| compound | space group | system | method | remark | result |
|---|---|---|---|---|---|
| cadmium zinc sulfide Cd2ZnS3 | P3m1 | point defect Al_Zn, 1 of 4 replaced | PET-OMat-S+D3(BJ) (machine-learned potential) | - | substitution energy 0.0 eV |
| yttrium vanadium arsenide YVAs4 | Pmn21 | - | PET-OMat-S (machine-learned potential) | - | lowest optical phonon at the zone centre (negative if imaginary) 64.23 cm⁻¹ |
| rock-salt HfN | Fm-3m | - | DFT-LDA | - | density of states within about 0.4 eV of the Fermi level 0.294 states/eV per atom |
| MgHgSeTe | R3m | (11-20) face, d_slab = 4.4 Å | DFT (PBE) | - | ionization potential 5.6 eV |
| MoSeTe | P63mc | isolated sheet, thickness of 2 layers | HSE06 hybrid DFT | - | calculated smallest direct gap 1.301 eV |
| B2 NiGa | - | point defect Pb_Ga, 1 of 16 replaced | vdW-DF-cx | doubtful: it includes the strain energy of another functional's geometry | substitution energy 2.6 eV |
| pyrite-type tin dioxide | Pa-3 | (001) face, d_slab = 5.2 Å | SevenNet-0 (machine-learned potential) | - | surface energy 1.2 J/m2 |
| D024 TiNi3 | - | (0001) face, d_slab = 14.6 Å | EAM (force field) | - | surface energy 1.7 J/m2 |
| ordered Ta0.2Nb0.8Ru | C2/m | (100) face, d_slab = 19.9 Å | r2SCAN meta-GGA | - | mean distance to the nearest neighbour 2.610 Å; distance between the film's outermost nuclei 18.40 Å; shortest distance between two atoms 2.510 Å |
| strontium hafnium titanium oxide Sr2HfTiO6 | I4/m | - | LDA+U | doubtful | hole mass (harmonic mean over directions) 1.736 m_e |
| SnGeO4 | P-421m | (100) surface, 9.2 Å film | r2SCAN meta-GGA | - | ionization potential 8.4 eV |
| Au-Ag compound AuAg | R-3m | (11-20) face, d_slab = 4.4 Å | PBE+rVV10L | - | work function 4.8 eV |